Simulation summary

RPBE gives fcc Ir Σ7 (321)[$\bar{1}$11] symmetrical tilt boundary containing Ti (0.83 nm² per solute atom) (remark: the same calculation in r2SCAN missed its lab check) an E$_{seg}$ at the most favorable segregation site, relative to a substitutional site in bulk Ir (negative if bound) of -0.04 eV.

r2SCAN predicts that thorium at the coincidence-lattice interface of iridium (111) with the oxygen-terminated (0001) face of α-quartz SiO$_{2}$ (most stable interstitial site, one solute atom per 0.83 nm², matched at 13:4 surface cells, rotated by 13.9°, SiO$_{2}$ strained by -0.4% and -0.4%) (remark: not checked against measurements; an idealized interface, with no sites tried inside the SiO2; the partner has distorted) has an energy change on moving the solute from a substitutional site in bulk Ir to the segregation site of -7.64 eV.